Simulation summary

Q: What does HSE give for Ga2Te3 (gallium(III) telluride) [Cc]?
A: The theoretical lowest direct bandgap is 1.58 eV.

Q: What does r2SCAN+rVV10 give for TlAl2AsO6 [C2/m]?
A: The theoretical lowest direct bandgap is 4.21 eV.

Task: estimate the HSE result for CsBiP2S6 [Pc].
Answer: theoretical lowest direct bandgap 2.42 eV

Q: What does HSE give for BaYAlSe4 [P21]?
A: The theoretical lowest direct bandgap is 2.73 eV.

Task: estimate the r2SCAN+rVV10 result for NaPd2AlO6 [C2/m].
Answer: theoretical lowest direct bandgap 2.45 eV

Task: estimate the HSE result for CsAcNb2O7 [P4/mmm].
Answer: theoretical lowest direct bandgap 3.37 eV, D_calc 6.21 g cm⁻³ and decomposition energy (negative if stable) -3 meV/atom

Task: estimate the HSE result for TlScSe2 [R-3m].
Answer: theoretical lowest direct bandgap 1.95 eV

Q: What does GGA-PBE give for KY2AsTe2 [P-3m1]?
A: The theoretical lowest direct bandgap is 1.36 eV.